DFT-r2SCAN run on LaCN2F [P21/m] finished: average distance from F to its 14 nearest neighbors = 2.756 Å